Simulation summary

| Crystal | System | Method | Remark | QTAIM charge of the attacked Al center [e] | Bader charge q(O) of the leaving atom [e] | Bader charge of the molecule's attacking hydrogen [e] | Bader charge on the transferred H atom [e] |
|---|---|---|---|---|---|---|---|
| amorphous Al2SiO5 network | reaction Al-O + H2 → Al-H + H-O of one molecule with one Al-O bond, at one 1.92 Å bond picked for a low transition state, with the attacked Al bonded to 5 O, and the leaving O to 3 Al at angles of 124° and 127° to the bond, in the product | r2SCAN+rVV10 | a learned potential made the glass | 2.46 | -1.52 | -0.68 | 0.59 |